Calculated properties

| Formula | Space group | System | Theory | Remark | Result |
|---|---|---|---|---|---|
| amorphous InGaZnO4 with a low mass density of 5.24 g cm⁻³ | - | O atom (neighbours Zn at 2.00 Å (which has 4 O), In at 2.05 Å (5 O), In at 2.14 Å (5 O), Zn at 2.18 Å (4 O)), defect-free, melt-quenched sample 8 | HSE06 ΔSCF on r2SCAN geometries | not checked against measurements; a learned potential made the glass | O 1s core-level binding energy shift relative to the O average in the defect-free film -0.13 eV |
| clean MgO(100) | - | O atom (bonded to H and C) of intact adsorbed acetic acid, areal coverage of 0.71 per square nanometer | HSE06 ΔSCF on r2SCAN+rVV10 geometries | not checked against measurements; at best metastable, as a reacted form is lower; less sure, as electrons probably drifted into a level that the hole pulls down | ΔBE(O 1s) vs. O bonded to H and C in AcOH(g) -0.05 eV |
| a-In–Ga–Zn–O with cation ratio In:Ga:Zn = 1:1:2 | - | O atom (of a hydroxyl; neighbours Ga at 1.97 Å (which has 5 O), Zn at 2.10 Å (4 O), Zn at 2.21 Å (4 O); H at 0.971 Å; 0.97 Å from the defect) at interstitial H (charge +1; as a hydroxyl; nearest metals Ga at 2.3 Å, Zn at 2.4 Å, Zn at 2.5 Å, Zn at 2.6 Å and In at 3.1 Å) | LAK ΔSCF on r2SCAN geometries | a learned potential made the glass; without the cell's charged background, about 0.2 eV higher per unit of positive charge | O 1s core-level binding energy shift relative to the O average in the defect-free film 2.22 eV |
| SiO2 on Si3N4 (model 2) | - | O atom (bonded to 2 Si at 1.67 to 1.68 Å with an angle of 114°; 2.5 Å from the defect's centre; 2.0 Å into the amorphous Si3N4 from the interface) at a Si dangling bond (backed by three N) (charge -1; 2.5 Å into the amorphous Si3N4 from the interface) in a stack | PBEsol ΔSCF on HSE06 geometries | atoms' shifts narrowly missed their lab check; one small model of the interface | defect-induced shift in the O 1s binding energy of the same atom -1.19 eV; O 1s core-level shift in the initial-state approximation, with respect to the same atom in the absence of the defect -1.12 eV; ΔEB^final(O 1s), screening term only, vs. the same atom without the defect -0.07 eV |
| a-In–Ga–Zn–O with cation ratio In:Ga:Zn = 1:1:4 | - | O atom (neighbours Zn at 1.95 Å (which has 4 O), In at 2.11 Å (5 O), In at 2.18 Å (5 O), Zn at 2.21 Å (5 O); 2.82 Å from the defect) at an O vacancy (charge +2; the missing O was bonded to 1 In and 3 Zn; nearest metals Zn at 2.4 Å, Zn at 2.4 Å, Zn at 2.4 Å, In at 2.6 Å and Zn at 3.1 Å) | r2SCAN ΔSCF | not checked against measurements; a learned potential made the glass; includes a lasting rearrangement of the glass; without the cell's charged background, about 0.2 eV higher per unit of positive charge | O 1s core-level binding energy shift relative to the O average in the defect-free film 0.38 eV |
| a-HfO2/a-InGa3Zn2O8 stack | - | O atom (bonded to 2 Ga at 1.81 to 1.88 Å and 1 Zn at 1.93 Å; 3.2 Å from the defect's centre; 5.6 Å into the amorphous InGa3Zn2O8 from the interface) at an O vacancy with added N (charge -1; 6.2 Å into the amorphous InGa3Zn2O8 from the interface) in a stack | PBEsol ΔSCF on HSE06 geometries | atoms' shifts narrowly missed their lab check; one small model of the interface; includes a wider rearrangement of the stack | ΔBE(O 1s) vs. the interior mean of defect-free amorphous InGa3Zn2O8 -0.32 eV; O 1s initial-state shift with respect to the average binding energy in the interior of the amorphous InGa3Zn2O8 without the defect -0.49 eV; O 1s CLS, screening part (ref. mean line inside defect-free a-InGa3Zn2O8) 0.17 eV |
| bare Rh(111) | - | O atom (bonded to H and C, and to Rh of the surface) of intact adsorbed EtOH, coverage 1.01 per nm² | RPBE ΔSCF on r2SCAN+rVV10 geometries | not checked against measurements | core-level O 1s binding-energy shift (relative to O bonded to H and C in gaseous EtOH, after adding the adsorbate-free surface's work function) -1.03 eV |
| alpha-quartz silicon dioxide | - | B_Si center, charge -1, atom: O with 1 B at 1.47 Å and 1 Si at 1.58 Å, 1.5 Å from the defect | PBEsol ΔSCF on r2SCAN geometries | such values missed their lab check | ΔEB(O 1s) relative to the perfect crystal -2.05 eV |
| amorphous In-Ga mixed oxide with a molar In-to-Ga ratio of 1:2 | - | O atom (neighbours Ga at 1.83 Å (which has 4 O), In at 2.07 Å (4 O), In at 2.13 Å (6 O)), defect-free, melt-quenched sample 1 | HSE06 ΔSCF on r2SCAN geometries | not checked against measurements; a learned potential made the glass | O 1s core-level binding energy shift relative to the O average in the defect-free film 0.32 eV |
| hydroxylated monoclinic HfO2(-111), with 2.3 terminal OH and 2.3 bridging OH per nm² | - | O atom (in C3H5O2; bonded to C, and to Hf of the surface; one of 2 alike) of reacted EtCOOH (split into C3H5O2 (on Hf) and H (on O)), coverage 0.76 per nm² | r2SCAN ΔSCF on r2SCAN+rVV10 geometries | not checked against measurements; other products may be lower | core-level O 1s binding-energy shift (relative to O bonded to C in gaseous EtCOOH) -0.94 eV; initial-state part of the O 1s shift (relative to O bonded to C in gaseous EtCOOH) 0.83 eV; final-state (screening) part of the O 1s shift (relative to O bonded to C in gaseous EtCOOH) -1.77 eV |
| amorphous In-Ga-Zn oxide (In:Ga:Zn = 1:3:6) | - | hydroxyl's O at an O vacancy holding two H (charge +2) | LAK ΔSCF on r2SCAN geometries | a learned potential made the glass; without the cell's charged background, about 0.2 eV higher per unit of positive charge; some sites aren't minima in HSE06; some sites include a lasting rearrangement of the glass | O 1s core-level shift (CLS) averaged over 4 sites and referenced to the mean O binding energy in the defect-free film 1.51 eV; O 1s BE shift vs. the defect-free film's O mean (lowest of 4 sites) 1.14 eV; O 1s BE shift vs. the defect-free film's O mean (highest of 4 sites) 2.03 eV |
| H:Si0.5Ge0.5(100)-(2×1) with both atoms of every dimer singly H-terminated | - | O atom (in C2H5O; bonded to C, and to Si of the surface) of reacted MeCHO (turned into C2H5O (with H from the slab, on Si)), areal coverage of 0.82 per square nanometer | r2SCAN ΔSCF on r2SCAN+rVV10 geometries | not checked against measurements; one random arrangement of the alloy; other products may be lower | core-level O 1s binding-energy shift (relative to O bonded to C in gaseous MeCHO) -2.23 eV; initial-state part of the O 1s shift (relative to O bonded to C in gaseous MeCHO) 0.33 eV; final-state (screening) part of the O 1s shift (relative to O bonded to C in gaseous MeCHO) -2.56 eV |
| amorphous In-Zn mixed oxide with a molar In-to-Zn ratio of 1:2 | - | O atom (neighbours In at 2.11 Å (which has 5 O), In at 2.14 Å (6 O), In at 2.14 Å (6 O), In at 2.27 Å (5 O)), defect-free, melt-quenched sample 2 | LAK ΔSCF on r2SCAN geometries | not checked against measurements; a learned potential made the glass | O 1s core-level binding energy shift relative to the O average in the defect-free film 0.16 eV |
| amorphous Ga-Zn mixed oxide with a molar Ga-to-Zn ratio of 2:1 | - | O atom (neighbours Ga at 1.86 Å (which has 4 O), Zn at 1.99 Å (4 O), Zn at 2.00 Å (4 O), Zn at 2.09 Å (4 O)), defect-free, melt-quenched sample 1 | r2SCAN ΔSCF | not checked against measurements; a learned potential made the glass | O 1s core-level binding energy shift relative to the O average in the defect-free film 0.01 eV |
| amorphous In-Ga-Zn oxide (In:Ga:Zn = 5:1:6) | - | O atom (of a hydroxyl; neighbours Zn at 2.14 Å (which has 4 O), In at 2.20 Å (6 O), In at 2.40 Å (6 O); H at 1.002 Å; 1.0 Å from the defect) at interstitial H (charge -1; as a hydroxyl; nearest metals In at 2.2 Å, Zn at 2.4 Å, Zn at 2.5 Å, In at 2.5 Å and In at 2.9 Å) | r2SCAN ΔSCF | a learned potential made the glass; metals trap two of the electrons, and in HSE06 such forms are almost never as stable as charge +1; includes a lasting rearrangement of the glass; without the cell's charged background, about 0.2 eV higher per unit of positive charge | O 1s core-level binding energy shift relative to the O average in the defect-free film 1.22 eV |
| a-ZrO2/a-Al2O3 stack | - | O atom (bonded to 4 Al at 1.85 to 1.91 Å; 4.5 Å from the defect's centre; 3.5 Å into the amorphous Al2O3 from the interface) at an O vacancy (charge +2; 5.2 Å into the amorphous Al2O3 from the interface) in a stack | HSE06 ΔSCF | atoms' shifts narrowly missed their lab check; one small model of the interface; includes a wider rearrangement of the stack; includes this model's interface dipole | ΔBE(O 1s) vs. the interior mean of defect-free amorphous ZrO2 2.80 eV |
| stack of HfO2 (monoclinic, (010) orientation) between TiN(001) electrodes with its oxygen content raised by 3.7 atoms/nm² | - | O atom (bonded to 3 Hf at 2.02 to 2.16 Å; 2.7 Å from the defect's centre; 4.4 Å into the monoclinic HfO2(010) from the electrode's outer plane) at C on O's site (2.2 Å into the monoclinic HfO2(010) from the electrode's outer plane) in a stack | r2SCAN ΔSCF | atoms' shifts narrowly missed their lab check; one small model of the interface; the shift's zero is unsure by a few tenths of an eV | ΔBE(O 1s) vs. the defect-free m-HfO2(010) mean at 3–5.5 Å from the metal -0.63 eV |
| a-HfO2/a-In3GaZn2O8 stack | - | O atom (bonded to 1 Ga at 1.84 Å and 2 In at 2.12 to 2.21 Å; 5.7 Å into the amorphous In3GaZn2O8 from the interface) in a stack | PBEsol ΔSCF on HSE06 geometries | atoms' shifts narrowly missed their lab check; one small model of the interface | oxygen 1s binding energy minus its average over the interior of the amorphous In3GaZn2O8 layer 0.05 eV; O 1s BE shift due to initial-state effects, relative to the average BE inside the a-In3GaZn2O8 layer 0.09 eV; screening contribution to the O 1s binding energy shift relative to the average in the amorphous In3GaZn2O8 interior -0.04 eV |
| hydroxylated β-Ga2O3(010) surface with 5.8 terminal and 5.8 bridging OH groups per nm² | - | O atom (in ClMoO2; bonded to Mo, and to Ga of the surface; accepting an H bond from O) of the adsorbed product of the step O-H* + MoO2Cl2 → O-MoO2Cl* + HCl, areal coverage of 0.73 per square nanometer | r2SCAN ΔSCF on r2SCAN+rVV10 geometries | not checked against measurements; the product may have lower forms | O 1s binding energy shift relative to O bonded to Mo in gas-phase MoO2Cl2 -2.18 eV; O 1s binding-energy shift excluding final-state relaxation, relative to O bound to Mo in gaseous MoO2Cl2 -0.76 eV; O 1s BE shift due to final-state effects, referenced to O bound to Mo in MoO2Cl2 vapor -1.42 eV |
| orthorhombic Hf0.5Zr0.5O2(100) film on an amorphous Al2O3 substrate | - | O atom (bonded to 3 Al at 1.75 to 1.97 Å; 2.4 Å from the defect's centre; 2.4 Å into the amorphous Al2O3 from the interface) at interstitial H (charge -1; 2.3 Å into the amorphous Al2O3 from the interface) in a stack | PBEsol ΔSCF on HSE06 geometries | atoms' shifts narrowly missed their lab check; one small model of the interface; the alloy is an ordered stand-in; includes a wider rearrangement of the stack; atoms move off their sites; includes this model's interface dipole | core-level O 1s binding-energy shift (relative to the mean line inside the orthorhombic Hf0.5Zr0.5O2 without the defect) -0.52 eV; initial-state part of the O 1s shift (relative to the mean line inside the orthorhombic Hf0.5Zr0.5O2 without the defect) -1.37 eV; final-state (screening) component of the O 1s binding-energy shift with respect to the mean peak position inside the orthorhombic Hf0.5Zr0.5O2 without the defect 0.85 eV |
| c-indium sesquioxide | - | Al_In center, charge 0, on the In site with 6 O at 2.18 Å, atom: O with 1 Al at 1.98 Å and 3 In at 2.16 to 2.24 Å, 2.0 Å from the defect | r2SCAN ΔSCF | such values missed their lab check | ΔEB(O 1s) relative to the perfect crystal -0.10 eV; O 1s BE shift due to initial-state effects, relative to the perfect lattice -0.22 eV; screening contribution to the O 1s binding-energy shift with respect to the pristine crystal 0.12 eV |
| bare, unpassivated (0001) surface of the α polymorph of Al2O3 | - | O atom (bonded to O and Al of the surface) of adsorbed atomic O, areal coverage of 0.73 per square nanometer | PBEsol ΔSCF on r2SCAN+rVV10 geometries | not checked against measurements; less sure, as electrons probably drifted into a level that the hole pulls down | O 1s BE shift from O with 2 bonded H neighbors in H2O vapor -3.45 eV |
| amorphous In-Zn oxide (In:Zn = 1:5) | - | O atom (of a hydroxyl; neighbours Zn at 2.00 Å (which has 4 O), Zn at 2.07 Å (4 O), In at 2.22 Å (5 O); H at 0.983 Å; 0.98 Å from the defect) at an O vacancy holding two H (charge +2; as one H on metal and a hydroxyl; the missing O was bonded to 1 In and 3 Zn; nearest metals Zn at 1.9 Å, Zn at 2.2 Å, In at 2.3 Å, Zn at 2.8 Å and Zn at 3.1 Å) | LAK ΔSCF on r2SCAN geometries | a learned potential made the glass; without the cell's charged background, about 0.2 eV higher per unit of positive charge | O 1s core-level binding energy shift relative to the O average in the defect-free film 2.27 eV |
| amorphous In-Ga mixed oxide with a molar In-to-Ga ratio of 3:1 | - | O atom (neighbours Ga at 1.86 Å (which has 4 O), In at 2.09 Å (6 O), In at 2.15 Å (6 O); 3.41 Å from the defect) at an O vacancy (charge +2; the missing O was bonded to 3 In and 1 Ga; nearest metals In at 2.4 Å, In at 2.4 Å, In at 2.7 Å, Ga at 3.0 Å and Ga at 3.5 Å) | LAK ΔSCF on r2SCAN geometries | not checked against measurements; a learned potential made the glass; includes a lasting rearrangement of the glass; without the cell's charged background, about 0.2 eV higher per unit of positive charge | O 1s core-level binding energy shift relative to the O average in the defect-free film -0.08 eV |
| a-HfO2/a-Al2O3 stack | - | O atom (bonded to 2 Al at 1.81 to 1.84 Å and 1 Hf at 2.10 Å; 0.5 Å into the amorphous HfO2 from the interface) in a stack | r2SCAN ΔSCF on HSE06 geometries | atoms' shifts narrowly missed their lab check; one small model of the interface | oxygen 1s binding energy minus its average over the interior of the amorphous HfO2 layer 0.27 eV |
| amorphous La2O3 on amorphous SiO2 | - | O atom (bonded to 2 Si at 1.63 to 1.71 Å and 2 La at 2.85 to 3.13 Å; 1.2 Å into the amorphous SiO2 from the interface) in a stack | r2SCAN ΔSCF on HSE06 geometries | atoms' shifts narrowly missed their lab check; one small model of the interface; includes this model's interface dipole | oxygen 1s binding energy minus its average over the interior of the amorphous La2O3 layer 3.55 eV |
| amorphous In-Zn oxide (In:Zn = 1:1) | - | O atom (neighbours In at 2.01 Å (which has 5 O), Zn at 2.08 Å (4 O), In at 2.12 Å (6 O), In at 2.38 Å (6 O)), defect-free, quenched sample 2 | HSE06 ΔSCF on r2SCAN geometries | not checked against measurements; a learned potential made the glass | O 1s core-level binding energy shift relative to the O average in the defect-free film -0.10 eV |
| HfSiO4 | I41/amd | F on O's site next to interstitial H, charge 0, atom: O with 1 Si at 1.65 Å and 2 Hf at 2.09 to 2.15 Å, 2.2 Å from the defect | HSE06 ΔSCF on r2SCAN geometries | such values missed their lab check | ΔEB(O 1s) relative to the perfect crystal -0.51 eV |
| monoclinic ZrO2(010) between TiN(001) electrodes with 5.5 more O per nm² | - | O atom (bonded to 1 Ti at 2.01 Å and 3 Zr at 2.30 to 2.48 Å; 4.0 Å from the defect's centre; 2.1 Å into the monoclinic ZrO2(010) from the electrode's outer plane) at an O vacancy (2.0 Å into the monoclinic ZrO2(010) from the electrode's outer plane) in a stack | r2SCAN ΔSCF | atoms' shifts narrowly missed their lab check; one small model of the interface; includes a wider rearrangement of the stack; atoms move off their sites; the defect has rebonded away from its first site; the shift's zero is unsure by a few tenths of an eV | ΔBE(O 1s) vs. the defect-free m-ZrO2(010) mean at 3–5.5 Å from the metal -0.58 eV |
| anatase titania | - | Mg_Ti center, charge 0, atom: O with 1 O at 1.51 Å and 2 Ti at 1.96 to 2.03 Å, 2.5 Å from the defect | HSE06 ΔSCF on r2SCAN geometries | such values missed their lab check; metastable, as the same atoms form a lower defect | ΔEB(O 1s) relative to the perfect crystal 2.68 eV |
| HfO2/SiO2 on Si(001) (model 2) | - | O atom (bonded to 3 Hf at 1.98 to 2.10 Å; 1.7 Å into the amorphous HfO2 from the SiO2/HfO2 interface nearest the channel's lower face) in a stack | PBEsol ΔSCF on HSE06 geometries | atoms' shifts narrowly missed their lab check; one small model of the interface; includes this model's interface dipole | O 1s CLS (ref. mean BE inside a-SiO2 on the upper channel surface) -1.78 eV; initial-state part of ΔEB(O 1s) w.r.t. the mean EB of interior sites in the amorphous SiO2 atop the channel -0.75 eV; core-hole screening component of the oxygen 1s XPS shift from the mean peak position inside the amorphous SiO2 covering the channel's top face -1.03 eV |
| orthorhombic Hf0.5Zr0.5O2(100) film on an amorphous SiO2 substrate | - | O atom (bonded to 1 H at 0.97 Å, 2 Hf at 2.21 to 2.26 Å and 1 Zr at 2.39 Å; bonded to the added H; 3.2 Å into the orthorhombic Hf0.5Zr0.5O2 from the interface) at interstitial H (charge +1; 4.0 Å into the orthorhombic Hf0.5Zr0.5O2 from the interface) in a stack | HSE06 ΔSCF | atoms' shifts narrowly missed their lab check; one small model of the interface; the alloy is an ordered stand-in | core-level O 1s binding-energy shift (relative to the mean line inside the orthorhombic Hf0.5Zr0.5O2 without the defect) 2.22 eV |